{"formula": "WRuO₄", "sg": "Cmmm, orthorhombic", "xc": "DFT (PBE)", "lowest optical phonon at the zone centre (negative if imaginary) [cm⁻¹]": 135.1}
{"formula": "(110)-oriented Heusler FeCo₂Ge surface", "case": "film 6.0 angstroms in thickness", "xc": "DFT (PBEsol)", "surface energy [J/m2]": 1.95}